Compound; Space group; Theory; Mass per unit volume [g/cm³]; Electronic density of states at the Fermi level N(E_F) [per eV per atom]
CsMnCl4; #123; r2SCAN+U+rVV10; 3.09; 0.104